Calculated properties

Crystal	Space group	System	Functional	Remark	Result
AlAs	-	W migration by the interstitial mechanism, zinc-blende, charge 0	RPA+ on r²SCAN's orbitals	At the highest saddle the closed shell isn't the lowest electronic state; If the spin changes on the way, to 2 unpaired electrons, the barrier in r2SCAN could be as low as 2.65 eV; r2SCAN's gap at that k-point is only 0.43 eV in one structure, and the RPA is unsure at small gaps	migration energy E$_{m}$ for 3D transport 2.95 eV
ZnS	F-43m	Si migration by the interstitial mechanism, zinc-blende, charge 0	HSE	At the highest saddle the closed shell isn't the lowest electronic state	migration barrier for 3D percolation 0.73 eV
zincblende ZnSe	-	Al diffusing interstitially, charge state +3	RPA+ on HSE06's orbitals	In r2SCAN a form with the displaced host atom further from the guest, or the host further rearranged, lies up to 0.2 eV below the lowest compact form; this method missed its lab check	migration energy E$_{m}$ for 3D transport 1.65 eV
ZnTe	F-43m	Si migration by the interstitial mechanism, zinc-blende, charge 0	r²SCAN	-	migration barrier for 3D percolation 0.70 eV
rhombohedral YOF	No. 166	Li diffusing interstitially, charge state +1	HSE	The lowest form's or the saddle's largest moves, in the smaller cell and then in HSE06, add up to over 0.8 Å, so HSE06's value is less sure	ΔE$_{m}$ for migration in the (0 0 1) plane 1.91 eV
θ-Al$_{2}$O$_{3}$	No. 12	Mo diffusing interstitially, charge state +2, unpaired electrons: 2	HSE	-	[0 1 0] migration barrier 0.94 eV
zincblende BAs	-	Si diffusing interstitially, charge state 0	CCSD(T) embedded in RPA+	The region's orbitals weren't clearly set apart from the rest in both structures, so the two regions may not be alike; this method missed its lab check	migration energy E$_{m}$ for 3D transport 1.94 eV
pyrite-type NiS2	Pa-3	S migration by the vacancy mechanism, path: the easiest	HSE06 on a learned potential's paths	-	activation energy for migration 2.27 eV
diamond-cubic C	No. 227	Mn diffusing interstitially, charge state 0, unpaired electrons: 1	r²SCAN	If the spin changes on the way, to 3 unpaired electrons, the barrier in r2SCAN could be as low as 1.38 eV; If the spin changes on the way, to 3 unpaired electrons, the barrier in HSE06 could be as low as 0.82 eV	migration barrier for 3D percolation 1.73 eV
wurtzite GaN	-	Sn diffusing interstitially, charge state +4	r²SCAN	In r2SCAN a form with the displaced host atom further from the guest, or the host further rearranged, lies up to 0.5 eV below the lowest compact form; this method missed its lab check	ΔE$_{m}$ for migration in the (0 0 1) plane 2.00 eV
zircon-type HfSiO$_{4}$	No. 141	Cu diffusing interstitially, charge state +2, unpaired electrons: 1	r²SCAN	-	[0 0 1] migration barrier 0.33 eV; upper-bound estimate of the three-dimensional migration energy barrier 2.37 eV
MoS2	-	Si migration by the interstitial mechanism, bulk 2H, charge 0	RPA+ on r²SCAN's orbitals	r2SCAN's gap at that k-point is only 0.16 eV in one structure, and the RPA is unsure at small gaps; this method missed its lab check	ΔE$_{m}$ for migration in the (0 0 1) plane 0.76 eV
La3Ir2	R-3	La migration by the interstitial mechanism, path: the easiest	r²SCAN on a learned potential's paths	-	activation energy for migration 0.63 eV
wurtzite BeO	-	Cu diffusing interstitially, charge state 0, unpaired electrons: 1	HSE	this method missed its lab check	ΔE$_{m}$ for migration in the (0 0 1) plane 0.76 eV
CaS	-	S migration by the vacancy mechanism, rock-salt, charge +2	RPA+ on r²SCAN's orbitals	not checked against measurements	1NN hop barrier (d = 4.03 Å) 2.02 eV
α-quartz SiO$_{2}$	-	Cu diffusing interstitially, charge state +1	r²SCAN	this method missed its lab check	[0 0 1] migration barrier 0.07 eV